First-principles data

Ni(EtCp) adsorbed on Ni-terminated δ-Ni2Si(100) (axes b < a < c) was studied in rev-vdW-DF2, where its C-H bond length of the adsorbed species equals 1.18 Å.